Simulation summary

With PBEsol, we obtain for the (010) surface of URuB4 in Cmmm (4.7 Å film) a density of states within about 0.2 eV of the Fermi energy of 0.983 states/eV per atom.

With PBEsol, we obtain for Zr5TaZn4 (110) in P4/mmm, tetragonal (9.4 Å thin film) a density of states within about 0.2 eV of the Fermi energy of 1.059 states/eV per atom.

With r2SCAN, we obtain for Ca2Zn3 in P4/mbm, tetragonal (remark: doubtful) a density of states within about 0.2 eV of the Fermi energy of 0.604 states/eV per atom.

With rVV10, we obtain for a 2D form of Ag2BrCl3 in Pm, monoclinic (2-layer slab) a density of states within about 0.2 eV of the Fermi energy of 0.746 states/eV per atom.

Calculations on a 2D form of ZrVSe4 in P2/m, monoclinic (1 layer thick) with HSE06+D3(BJ) yield a density of states within about 0.2 eV of the Fermi energy of 0.228 states/eV per atom, a spin polarisation in the vicinity of the Fermi level of 54.57 % and a maximum local spin moment of 1.707 μB.

Calculations on MgYPt2 in P4/mmm, tetragonal with TM yield a density of states within about 0.2 eV of the Fermi energy of 0.306 states/eV per atom.

With HSE06, we obtain for the (10-10) surface of hexagonal ZrO in P-62m (12.1 Å film) a density of states within about 0.2 eV of the Fermi energy of 0.342 states/eV per atom.

Calculations on rock salt indium arsenide (110) (4.0 Å thin film) with r2SCAN yield a density of states within about 0.2 eV of the Fermi energy of 0.309 states/eV per atom.